Calculated properties

- Fe<sub>2</sub>RuPd<sub>2</sub>Ni<sub>3</sub> (Pmm2): PET-OMat-S (machine-learned potential) volume per atom 12.7 Å³/atom